Calculated properties

near-interfacial V_O in an amorphous HfO2/InGa3Zn2O8 bilayer, both layers amorphous, 0.2 Å into the amorphous HfO2 from interface 1
functional: TASK
remark: one site in one model; shallow levels aren't counted; includes a wider rearrangement of the stack; a lower structure may be missing
charge state stable throughout the band gap of amorphous InGa3Zn2O8: 2 e